DFT results

RPBE on r2SCAN geometries gives K diffusion by exchange with a vacancy in cubic W (Pm3̄n, cubic) (substituting for W, as a complex with a vacant W site) (remark: the same calculation in r2SCAN missed its lab check on differences between solutes) an activation energy of diffusion with equilibrium vacancies of 5.02 eV and an activation energy of diffusion at a fixed vacancy concentration of 1.55 eV.
PBEsol on r2SCAN geometries gives Pt diffusion by exchange with a vacancy in tetragonal Al3 Ru2 (I4/mmm, tetragonal) (Pt_Al + V_Al start, lowest-energy pair with Pt on the Ru site, rich limits from the elemental phases or spontaneous vacancy formation, competing phases ignored) (remark: the same calculation in r2SCAN missed its lab check; an upper bound; diffusion in real samples may be far faster) an activation energy of diffusion with equilibrium vacancies (Ru-rich) of 2.74 eV and an activation energy of diffusion with equilibrium vacancies (Al-rich) of 3.86 eV.
RPBE on r2SCAN geometries gives Ta diffusion by exchange with a vacancy in hexagonal C2 Si1 Ti3 (P6₃/mmc, hexagonal) (starting from an Ta_Si–V_Si pair, whose minimum-energy arrangement puts Ta on the Ti sublattice) (remark: the same calculation in r2SCAN missed its lab check; diffusion in real samples may be far faster) an activation energy of diffusion with equilibrium vacancies (against bulk Si) of 3.05 eV.
RPBE on r2SCAN geometries gives In migration by the vacancy mechanism in Nb2N (P-31m) (on Nb's site, paired with a vacancy of Nb, rich limits set by the pure elements or spontaneous vacancies, ignoring other compounds) (remark: the same calculation in r2SCAN missed its lab check; diffusion in real samples may be far faster) an activation energy of diffusion with equilibrium vacancies (Nb-rich) of 5.50 eV and an activation energy of diffusion with equilibrium vacancies (N-rich) of 4.28 eV.
PBEsol on r2SCAN geometries gives La migration by the vacancy mechanism in ScAl (Pm-3m) (on Sc's site, paired with a vacancy of Sc, rich limits set by the pure elements or spontaneous vacancies, ignoring other compounds) (remark: the same calculation in r2SCAN missed its lab check; the whole cell distorts, so it may depend on the cell's size; may not be converged with the cell's size; an upper bound; diffusion in real samples may be far faster) an activation energy of diffusion with equilibrium vacancies (Sc-rich) of 2.92 eV and an activation energy of diffusion with equilibrium vacancies (Al-rich) of 1.98 eV.
r2SCAN predicts that Be diffusion by exchange with a vacancy in cubic Al2 Au1 (Fm3̄m, cubic) (Al sublattice, paired with V_Al, rich limits at the elemental references or the onset of spontaneous vacancy formation, other compounds not considered) (remark: this method missed its lab check; diffusion in real samples may be far faster) has an activation energy of diffusion with equilibrium vacancies (Au-rich) of 2.28 eV and an activation energy of diffusion with equilibrium vacancies (Al-rich) of 3.01 eV.
PBEsol on r2SCAN geometries gives Ir diffusion by exchange with a vacancy in cubic Al (Fm3̄m, cubic) (substituting for Al, as a complex with a vacant Al site) (remark: the same calculation in r2SCAN missed its lab check on differences between solutes) an activation energy of diffusion with equilibrium vacancies of 2.25 eV and an activation energy of diffusion at a fixed vacancy concentration of 1.56 eV.
r2SCAN gives Ag diffusion by exchange with a vacancy in cubic Al1 Rh1 (Pm3̄m, cubic) (Al sublattice, paired with V_Al, rich limits at the elemental references or the onset of spontaneous vacancy formation, other compounds not considered) (remark: this method missed its lab check; diffusion in real samples may be far faster) an activation energy of diffusion with equilibrium vacancies (Rh-rich) of 2.70 eV and an activation energy of diffusion with equilibrium vacancies (Al-rich) of 4.48 eV.
optB86b-vdW on r2SCAN geometries predicts that Sn diffusion by exchange with a vacancy in hexagonal Mo1 P1 (P6̄m2, hexagonal) (P sublattice, paired with V_P, rich limits at the elemental references or the onset of spontaneous vacancy formation, other compounds not considered) (remark: the same calculation in r2SCAN missed its lab check; diffusion in real samples may be far faster) has an activation energy of diffusion with equilibrium vacancies (Mo-rich) of 3.81 eV and an activation energy of diffusion with equilibrium vacancies (P-rich) of 5.18 eV.
r2SCAN predicts that K migration by the vacancy mechanism in RuSi (Pm-3m) (on Ru's site, paired with a vacancy of Ru, rich limits set by the pure elements or spontaneous vacancies, ignoring other compounds) (remark: this method missed its lab check; may not be converged with the cell's size; an upper bound; diffusion in real samples may be far faster) has an activation energy of diffusion with equilibrium vacancies (Ru-rich) of 3.55 eV and an activation energy of diffusion with equilibrium vacancies (Si-rich) of 3.28 eV.
PBEsol on r2SCAN geometries gives Zr diffusion by exchange with a vacancy in orthorhombic C1 Mo2 (Pbcn, orthorhombic) (on the Mo site, paired with a V_Mo, axes a < c < b, rich limits from the pure elements or spontaneous vacancy formation, competing phases ignored) (remark: the same calculation in r2SCAN missed its lab check; diffusion in real samples may be far faster) an activation energy of diffusion with equilibrium vacancies (Mo-rich) of 5.60 eV and an activation energy of diffusion with equilibrium vacancies (C-rich) of 5.30 eV.
r2SCAN predicts that Li migration by the vacancy mechanism in PtAl2 (Fm-3m) (on Al's site, paired with a vacancy of Al, rich limits set by the pure elements or spontaneous vacancies, ignoring other compounds) (remark: this method missed its lab check; diffusion in real samples may be far faster) has an activation energy of diffusion with equilibrium vacancies (Pt-rich) of 2.00 eV and an activation energy of diffusion with equilibrium vacancies (Al-rich) of 3.45 eV.
PBEsol on r2SCAN geometries predicts that Ni diffusion by exchange with a vacancy in cubic Au (Fm3̄m, cubic) (substituting for Au, as a complex with a vacant Au site) (remark: the same calculation in r2SCAN missed its lab check on differences between solutes) has an activation energy of diffusion with equilibrium vacancies of 1.56 eV and an activation energy of diffusion at a fixed vacancy concentration of 0.90 eV.
RPBE on r2SCAN geometries predicts that Zn diffusion by exchange with a vacancy in trigonal Al3 Ni2 (P3̄m1, trigonal) (Al sublattice, paired with V_Al, rich limits at the elemental references or the onset of spontaneous vacancy formation, other compounds not considered) (remark: the same calculation in r2SCAN missed its lab check; an upper bound; diffusion in real samples may be far faster) has an activation energy of diffusion with equilibrium vacancies (Ni-rich) of 2.45 eV and an activation energy of diffusion with equilibrium vacancies (Al-rich) of 3.44 eV.
PBEsol on r2SCAN geometries predicts that Re migration by the vacancy mechanism in OsAl (Pm-3m) (starting from Re on Os's site and a vacancy of Os, whose lowest pair has Re moved to Al's site, rich limits set by the pure elements or spontaneous vacancies, ignoring other compounds) (remark: the same calculation in r2SCAN missed its lab check; an upper bound; diffusion in real samples may be far faster) has an activation energy of diffusion with equilibrium vacancies (Os-rich) of 4.30 eV and an activation energy of diffusion with equilibrium vacancies (Al-rich) of 3.59 eV.
optB86b-vdW on r2SCAN geometries predicts that Be migration by the vacancy mechanism in Zr (P63/mmc) (on Zr's site, paired with a vacancy of Zr) (remark: the same calculation in r2SCAN missed its lab check on differences between solutes) has an activation energy of diffusion with equilibrium vacancies of 3.09 eV and an activation energy of diffusion at a fixed vacancy concentration of 0.93 eV.
r2SCAN gives Sn diffusion by exchange with a vacancy in cubic C1 Zr1 (Fm3̄m, cubic) (Zr sublattice, paired with V_Zr, rich limits at the elemental references or the onset of spontaneous vacancy formation, other compounds not considered) (remark: this method missed its lab check; a lower path may be missing; diffusion in real samples may be far faster) an activation energy of diffusion with equilibrium vacancies (Zr-rich) of 10.53 eV and an activation energy of diffusion with equilibrium vacancies (C-rich) of 9.39 eV.
PBEsol on r2SCAN geometries gives Sc diffusion by exchange with a vacancy in trigonal C1 Ta2 (P3̄m1, trigonal) (Ta sublattice, paired with V_Ta, rich limits at the elemental references or the onset of spontaneous vacancy formation, other compounds not considered) (remark: the same calculation in r2SCAN missed its lab check; diffusion in real samples may be far faster) an activation energy of diffusion with equilibrium vacancies (Ta-rich) of 8.75 eV and an activation energy of diffusion with equilibrium vacancies (C-rich) of 7.75 eV.
r2SCAN predicts that Mo diffusion by exchange with a vacancy in cubic Al1 Ru1 (Pm3̄m, cubic) (Mo_Ru + V_Ru start, lowest-energy pair with Mo on the Al site, rich limits from the elemental phases or spontaneous vacancy formation, competing phases ignored) (remark: this method missed its lab check; an upper bound; diffusion in real samples may be far faster) has an activation energy of diffusion with equilibrium vacancies (Ru-rich) of 3.85 eV and an activation energy of diffusion with equilibrium vacancies (Al-rich) of 2.43 eV.
RPBE on r2SCAN geometries gives Fe migration by the vacancy mechanism in TaC (Fm-3m) (on Ta's site, paired with a vacancy of Ta, rich limits set by the pure elements or spontaneous vacancies, ignoring other compounds) (remark: the same calculation in r2SCAN missed its lab check; diffusion in real samples may be far faster) an activation energy of diffusion with equilibrium vacancies (Ta-rich) of 6.69 eV and an activation energy of diffusion with equilibrium vacancies (C-rich) of 6.27 eV.
r2SCAN predicts that Sb diffusion by exchange with a vacancy in cubic Cu (Fm3̄m, cubic) (substituting for Cu, as a complex with a vacant Cu site) (remark: this method missed its lab check on differences between solutes) has an activation energy of diffusion with equilibrium vacancies of 1.62 eV and an activation energy of diffusion at a fixed vacancy concentration of 0.46 eV.
RPBE on r2SCAN geometries predicts that Re diffusion by exchange with a vacancy in tetragonal Al3 Ti1 (I4/mmm, tetragonal) (Re_Al + V_Al start, lowest-energy pair with Re on the Ti site, rich limits from the elemental phases or spontaneous vacancy formation, competing phases ignored) (remark: the same calculation in r2SCAN missed its lab check; diffusion in real samples may be far faster) has an activation energy of diffusion with equilibrium vacancies (Ti-rich) of 2.62 eV and an activation energy of diffusion with equilibrium vacancies (Al-rich) of 3.14 eV.
PBEsol on r2SCAN geometries predicts that Ag migration by the vacancy mechanism in HfC (Fm-3m) (on Hf's site, paired with a vacancy of Hf, rich limits set by the pure elements or spontaneous vacancies, ignoring other compounds) (remark: the same calculation in r2SCAN missed its lab check; an upper bound; a lower path may be missing; diffusion in real samples may be far faster) has an activation energy of diffusion with equilibrium vacancies (Hf-rich) of 11.58 eV and an activation energy of diffusion with equilibrium vacancies (C-rich) of 10.36 eV.
r2SCAN predicts that Zn diffusion by exchange with a vacancy in tetragonal Ir1 O2 (P4₂/mnm, tetragonal) (Ir sublattice, paired with V_Ir, rich limits at the elemental references or the onset of spontaneous vacancy formation, other compounds not considered) (remark: this method missed its lab check; a structure wasn't relaxed in its final electronic state; diffusion in real samples may be far faster) has an activation energy of diffusion with equilibrium vacancies (Ir-rich) of 8.09 eV and an activation energy of diffusion with equilibrium vacancies (O-rich) of 5.23 eV.
r2SCAN predicts that Al migration by the vacancy mechanism in TiSi (Pnma) (on Si's site, paired with a vacancy of Si, axes b < c < a, rich limits set by the pure elements or spontaneous vacancies, ignoring other compounds) (remark: this method missed its lab check; diffusion in real samples may be far faster) has an activation energy of diffusion with equilibrium vacancies (Ti-rich) of 4.30 eV and an activation energy of diffusion with equilibrium vacancies (Si-rich) of 5.91 eV.
RPBE on r2SCAN geometries gives Ir diffusion by exchange with a vacancy in hexagonal N1 Nb1 (P6̄m2, hexagonal) (Nb sublattice, paired with V_Nb, rich limits at the elemental references or the onset of spontaneous vacancy formation, other compounds not considered) (remark: the same calculation in r2SCAN missed its lab check; diffusion in real samples may be far faster) an activation energy of diffusion with equilibrium vacancies (Nb-rich) of 4.91 eV and an activation energy of diffusion with equilibrium vacancies (N-rich) of 3.00 eV.
RPBE on r2SCAN geometries predicts that Zr migration by the vacancy mechanism in RhSi (Pnma) (on Rh's site, paired with a vacancy of Rh, axes b < a < c, rich limits set by the pure elements or spontaneous vacancies, ignoring other compounds) (remark: the same calculation in r2SCAN missed its lab check; may not be converged with the cell's size; an upper bound; diffusion in real samples may be far faster) has an activation energy of diffusion with equilibrium vacancies (Rh-rich) of 4.80 eV and an activation energy of diffusion with equilibrium vacancies (Si-rich) of 3.22 eV.
RPBE on r2SCAN geometries predicts that Fe diffusion by exchange with a vacancy in tetragonal Al3 Nb1 (I4/mmm, tetragonal) (Al sublattice, paired with V_Al, rich limits at the elemental references or the onset of spontaneous vacancy formation, other compounds not considered) (remark: the same calculation in r2SCAN missed its lab check; diffusion in real samples may be far faster) has an activation energy of diffusion with equilibrium vacancies (Nb-rich) of 2.61 eV and an activation energy of diffusion with equilibrium vacancies (Al-rich) of 3.17 eV.
r2SCAN gives Cr migration by the vacancy mechanism in NiAl (Pm-3m) (on Al's site, paired with a vacancy of Al, rich limits set by the pure elements or spontaneous vacancies, ignoring other compounds) (remark: this method missed its lab check; diffusion in real samples may be far faster) an activation energy of diffusion with equilibrium vacancies (Ni-rich) of 3.21 eV and an activation energy of diffusion with equilibrium vacancies (Al-rich) of 4.27 eV.
optB86b-vdW on r2SCAN geometries predicts that La diffusion by exchange with a vacancy in hexagonal Al1 C1 V2 (P6₃/mmc, hexagonal) (substituting for Al, as a complex with a vacant Al site) (remark: the same calculation in r2SCAN missed its lab check; may not be converged with the cell's size; diffusion in real samples may be far faster) has an activation energy of diffusion with equilibrium vacancies (against bulk Al) of 2.85 eV.